Al3GaPSb3 (space group Amm2) / r²SCAN / highest zone-centre vibration of the computed cell: 376.9 cm⁻¹
CaO6RuSr2 (space group I4/m, tetragonal) / SevenNet-l3i5 (machine-learned potential) / highest zone-centre vibration of the computed cell: 693.4 cm⁻¹
BaMnOS (space group P21/m, monoclinic), biaxial ε∥ = +1%, (010) plane / PBEsol (remark: doubtful: it relaxed to a cell whose proportions differ from the given one's by over 8%) / highest zone-centre vibration of the computed cell: 625.6 cm⁻¹ / largest spin moment on one atom: 3.460 μB / energy relative to the unstrained cell: 1.828 meV/atom / mean in-plane stress, positive in tension: 1.512 GPa
AsMoP (space group Pmn21, orthorhombic) / PBEsol / highest zone-centre vibration of the computed cell: 455.2 cm⁻¹ / energy of mixing from MoAs2 and MoP2 in the P-6m2 structure: 9.821 meV/atom
CaI2 (space group P-62m, hexagonal) / r²SCAN / highest zone-centre vibration of the computed cell: 137.1 cm⁻¹
BaGaSi (space group P-6m2, hexagonal) / rev-vdW-DF2 (remark: doubtful: the pseudopotential, basis or grid may have caused an error) / highest zone-centre vibration of the computed cell: 314.2 cm⁻¹
Li3RhO4 (space group Cmmm), -1% biaxial strain in the (010) plane / r²SCAN / highest zone-centre vibration of the computed cell: 682.3 cm⁻¹ / largest spin moment on one atom: 0.922 μB / energy relative to the unstrained cell: 1.029 meV/atom / mean in-plane stress, positive in tension: -1.929 GPa
HgMg3Se3Te (space group R3m, rhombohedral) / r²SCAN / highest zone-centre vibration of the computed cell: 289.9 cm⁻¹ / energy of mixing from HgMg3Se4 and HgMg3Te4 in the P-43m structure: 13.17 meV/atom
KRbSrCd2S4 (space group Cm) / r²SCAN / highest zone-centre vibration of the computed cell: 298.5 cm⁻¹ / energy of mixing from Rb2SrCd2S4 and K2SrCd2S4 in the C2/m structure: 1.053 meV/atom
KO6Rb3SSe (space group P3m1, trigonal) / r²SCAN+D3(BJ) / highest zone-centre vibration of the computed cell: 959.5 cm⁻¹
YFe2Al2C (space group P4/mmm) / PET-OMat-S (machine-learned potential) / highest zone-centre vibration of the computed cell: 713.9 cm⁻¹
NaLi2Se3S6 (space group Imm2) / MACE-MPA-0 (machine-learned potential) (remark: doubtful: it relaxed to a cell whose proportions differ from the given one's by over 8%) / highest zone-centre vibration of the computed cell: 367.2 cm⁻¹ / energy of mixing from NaLi2Se9 and NaLi2S9 in the Imm2 structure: 13.64 meV/atom